Task: estimate the r2SCAN result for a Ga atom (with a share of the trapped electrons; neighbours O at 1.86, 1.87 and 1.88 Å; nearest metal Zn at 2.54 Å; 1.76 Å from the defect) at an O vacancy (charge 0; the missing O was bonded to 2 Ga and 1 Zn; nearest metals Zn at 1.6 Å, Ga at 1.8 Å, Ga at 1.8 Å, Zn at 3.2 Å and In at 3.4 Å) in amorphous InGaZnO4 cooled from the melt at 270 K/ps (remark: such values missed their lab check; a learned potential made the glass).
Answer: quadrupole coupling C_Q of ⁷¹Ga -15.5 MHz and field-gradient asymmetry η 0.61